Calculated properties

PET-OMat-S (machine-learned potential) predicts that Zr6AuAg (No. 139) has a G_Hill of 39.54 GPa, a Young's modulus E in the Hill approximation of 104.8 GPa, a C11 of 136.1 GPa, a C12 of 69.49 GPa, a C13 of 93.16 GPa and a C33 of 119.0 GPa.
MACE-MPA-0 (machine-learned potential) gives CdHgZn6Se8 (No. 111) a G_Hill of 20.64 GPa, a Young's modulus E in the Hill approximation of 54.61 GPa, a C11 of 66.75 GPa, a C12 of 43.59 GPa, a C13 of 43.60 GPa and a C33 of 66.75 GPa.